* In5As2Sb3 (R-3m), (11-20) surface, 8.2 Å film: HISS work function φ 4.80 eV
* SrIrCoB₂ (I4̄m2), (100) face, 5.6 Å thick film: BEEF-vdW work function φ 4.20 eV
* tetragonal YSi₂, (110) face, 8.3 Å thick film: PBEsol work function φ 3.86 eV; vs experiment: YSi2 (phase not stated): work function 3.48 eV (thermionic emission)
* Fe₅CoNi₄ (P4/m), (110) face, 7.9 Å thick film: HSE06 work function φ 4.07 eV
* LaIrZn (P-6m2), (11-20) surface, 4.3 Å film: GAM work function φ 2.91 eV
* Sr₂Sb₂Te, (101)-oriented film, about 12 Å thick, orientation given in the ordered crystal's axes, with niobium in place of the outermost antimony: HSE06 work function φ 2.68 eV
* SnPtSe₄, Al-on-Sn substitution in a sheet, 16.7% Al-doped: r2SCAN work function φ 5.99 eV
* CoPt₃ (Pmmm), (110) face, 4.4 Å thick film: vdW-DF work function φ 5.31 eV
* ScTiNi₂ (P4/mmm), (110) face, 6.4 Å thick film: BEEF-vdW work function φ 3.76 eV
* Ru₂NiAl₃ (P4/mmm), (110) face, 8.4 Å thick film: HSE06 work function φ 4.84 eV
* Co₃Al (Fm3̄m), (110) face, 7.9 Å thick film: LDA work function φ 5.14 eV
* Ir₂Rh (P4/mmm), (110) face, 7.6 Å thick film: PBEsol work function φ 5.51 eV